Q: What does PBE+D3 give for orthorhombic SnCdCu2Te2S2 (space group #42) (remark: doubtful: it includes the strain energy of another functional's geometry)?
A: The energy of mixing from Cu2CdSnTe4 and Cu2CdSnS4 in the I-42m structure is 39.66 meV/atom.